hafnium titanium nitride HfTiN₂ [P4/mmm, #123], (110) surface plane, 8.7 Å film | LDA | theoretical energy band gap 0.00 eV
HfSnSe2Te2, sheet | PW91 | density of electronic states g(E) within roughly 0.4 eV on either side of the Fermi level 0.277 states/eV per atom
Mn3Sn [P63/mmc] | PET-OMat-S (machine-learned potential) | formation enthalpy 0.09 eV atom⁻¹
titanium niobium carbide TiNbC₂ [P4/mmm, #123] | GGA-PBEsol | V/N 10.5 Å3/atom
Mo₂GeSi₃ [Amm2, #38] | GGA-PBEsol | unit-cell edge length a 4.554 Å | b-axis length 4.557 Å | c lattice constant 7.918 Å | ρ_calc 7.051 g/cm³ | average nearest-neighbor distance ⟨d_NN⟩ 2.601 Å | shortest interatomic distance 2.582 Å
cubic SrF2 [Fm-3m] | GGA-PBEsol | static relative permittivity 7.1; vs observed: static permittivity = 6.4647 (fluorite, 298 K)
Pt3Zn, (111) film, about 9 Å thick, with Li for the outermost Zn | r²SCAN | theoretical energy band gap 0.00 eV
ilmenite-type LiTaO₃, point defect Liᵢ[0], 40-atom cell, from the pure elements | SevenNet-l3i5 (machine-learned potential) | E_form -0.97 eV